Task: estimate the RPBE on rescaled r2SCAN geometries result for a free-standing 0.77 nm thick (100) film of NiSi (space group Pnma) (12 atomic layers, both faces Si-terminated and cut 0.87 Å above the next Ni layer, 300 K, current along [010]) (remark: not checked against measurements).
Answer: ballistic conductance per width (Fermi level shifted by -0.2 eV) 7.88 G₀/nm, ballistic conductance per width (Fermi level shifted by -0.1 eV) 7.02 G₀/nm, ballistic conductance per width (Fermi level shifted by +0.1 eV) 5.95 G₀/nm and ballistic conductance per width (Fermi level shifted by +0.2 eV) 5.73 G₀/nm

Task: estimate the r2SCAN result for a free-standing 1.03 nm thick (110) film of PtAl (space group P213) (18 atomic layers, both faces Al-terminated and cut 0.65 Å above the next Al/Pt layer, 300 K, current along [001]) (remark: not checked against measurements).
Answer: ballistic conductance per width (Fermi level shifted by -0.2 eV) 5.64 G₀/nm, ballistic conductance per width (Fermi level shifted by -0.1 eV) 5.28 G₀/nm, ballistic conductance per width (Fermi level shifted by +0.1 eV) 4.89 G₀/nm and ballistic conductance per width (Fermi level shifted by +0.2 eV) 4.87 G₀/nm

Task: estimate the PBEsol on rescaled r2SCAN geometries result for a freestanding 1.13-nm-thick (110)-oriented thin film of MoSi$_2$ (molybdenum disilicide) (space group #139) (thickness 5 ML, temperature 300 K, current direction [1$\bar{1}$0]) (remark: not checked against measurements).
Answer: ballistic conductance per width 5.93 G₀/nm, ballistic conductance per cross-sectional area 0.407 ×10¹⁵ S/m², ratio to the bulk's ballistic conductance per area 3.34 and ratio to the bulk's conductivity (at the same constant relaxation time) 2.42

Q: What does PBEsol on rescaled r2SCAN geometries give for a freestanding 0.64-nm-thick (110)-oriented thin film of intermetallic IrAl (space group #221) (thickness: 3 atomic layers, top-side adsorbate: ordered O at 7.9 atoms/nm², temperature: 300 K, transport direction: [1$\bar{1}$0]) (remark: not checked against measurements)?
A: The ballistic conductance per width is 3.94 G₀/nm, the ballistic conductance per cross-sectional area is 0.481 ×10¹⁵ S/m², the ratio to the bulk's ballistic conductance per area is 1.50, the ratio to the bulk's conductivity (at the same constant relaxation time) is 0.633 and the ratio to the clean film's ballistic conductance (along the same crystal direction) is 0.557.

Task: estimate the RPBE on rescaled r2SCAN geometries result for a free-standing 2.28 nm thick (110) film of Cu (space group Fm-3m) (18 atomic layers, 300 K, current along [1-10]) (remark: not checked against measurements).
Answer: ballistic conductance per width (Fermi level shifted by -0.2 eV) 33.5 G₀/nm, ballistic conductance per width (Fermi level shifted by -0.1 eV) 33.6 G₀/nm, ballistic conductance per width (Fermi level shifted by +0.1 eV) 33.4 G₀/nm and ballistic conductance per width (Fermi level shifted by +0.2 eV) 33.4 G₀/nm

Q: What does r2SCAN give for a freestanding 2.95-nm-thick (110)-oriented thin film of RuAl (ruthenium aluminide) (space group #221) (thickness: 14 atomic layers, top-side adsorbate: ordered H at 7.9 atoms/nm², temperature: 300 K, transport direction: [001]) (remark: not checked against measurements; a slightly lower magnetic state may exist)?
A: The ballistic conductance per width (Fermi level shifted by -0.2 eV) is 45.8 G₀/nm, the ballistic conductance per width (Fermi level shifted by -0.1 eV) is 44.5 G₀/nm, the ballistic conductance per width (Fermi level shifted by +0.1 eV) is 40.7 G₀/nm and the ballistic conductance per width (Fermi level shifted by +0.2 eV) is 38.2 G₀/nm.

Q: What does r2SCAN give for a free-standing 3.1 nm thick (111) film of Au (space group Fm-3m) (13 atomic layers, 300 K, current along [1-21]) (remark: not checked against measurements)?
A: The ballistic conductance per width is 33.4 G₀/nm, the ballistic conductance per cross-sectional area is 0.835 ×10¹⁵ S/m², the ratio to the bulk's ballistic conductance per area is 0.964 and the ratio to the bulk's conductivity (at the same constant relaxation time) is 0.952.

Task: estimate the PBEsol on rescaled r2SCAN geometries result for a freestanding 0.48-nm-thick (100)-oriented thin film of W (tungsten) (space group #229) (thickness 3 ML, temperature 300 K, current direction [001]) (remark: not checked against measurements; functionals differ widely on its moments).
Answer: ballistic conductance per width 12.5 G₀/nm, ballistic conductance per cross-sectional area 2.04 ×10¹⁵ S/m², ratio to the bulk's ballistic conductance per area 2.06, ratio to the bulk's conductivity (at the same constant relaxation time) 1.30 and share of the ballistic conductance in the majority spin channel 51 %